## In3GaTe4 in Cmmm
GGA-PBEsol results
B_0: 49 GPa

## B2AsSb in P3m1, -0.8% biaxial strain in the (0001) plane
GW (G0W0 from PBEsol) results
calculated bandgap: 1.11 eV

## SnCdSSe in R3m, constrained to the PbSnSSe lattice
SevenNet-l3i5 (machine-learned potential) results
single-crystal elastic constant C11: 26.80 GPa
single-crystal elastic constant C12: 31.67 GPa
single-crystal elastic constant C13: 0.08 GPa
single-crystal elastic constant C33: 11.09 GPa
single-crystal elastic constant C44: -8.32 GPa

## α-TiNBr
PBE+D3(BJ) results
min. optical phonon freq. at Γ (imag. as negative): 69.33 cm-1

## Mg3PSb in P3m1, at 4 gigapascals
GGA-PBEsol results
remark: doubtful
mean high-frequency relative permittivity: 11.86
directionally averaged long-wavelength refractive index: 3.444

## Ag9Ni in P-6m2
MACE-MPA-0 (machine-learned potential) results
single-crystal elastic constant C44: 23.75 GPa
ν (Hill average): 0.344
isotropic aggregate V_P: 3.554 km/s
polycrystalline transverse sound velocity: 1.732 km/s
θ_D from the mean sound velocity: 223.6 K

## CrMo3N4 in C2/m, uniaxial strain ∥ [0001]: +0.5%
HSE results
net spin moment: 0.00 Bohr magnetons per atom

## Ni3Nb in Pmmn, (001) biaxial strain, ε_∥ = +1.5%, ε_⊥ = 0
GGA-PBEsol results
mean nearest-neighbor separation: 2.516 Å
distance from nickel to the closest atom in its first coordination shell: 2.503 Å
first-shell Ni bond distance (max.): 2.670 Å

## GaK2BO4 in F-43m, at 7.5 gigapascals
DFT-LDA results
average volume per atom: 12.8 A^3/atom

## Zr2TiMoN4 in I-4m2, -2% biaxial strain in the (001) plane
r²SCAN results
electronic DOS in a window of about ±0.2 eV centered on the Fermi energy: 0.538 states/eV per atom
E(ε) − E(0): 19.10 meV atom⁻¹
average in-plane stress (tensile positive): -14.68 GPa

## NiPt2CoSi4 in Pm
MACE-MPA-0 (machine-learned potential) results
min. optical phonon freq. at Γ (imag. as negative): 68.20 cm-1

## Nb2ZrN3 in P-3m1
GGA-PBE results
ρ_calc: 7.939 g/cm³
mean nearest-neighbor separation: 2.224 Å
a: 3.160 Å
c-axis lattice parameter: 7.716 Å
mean bond length between the Zr site and its 6 nearest neighbours: 2.264 Å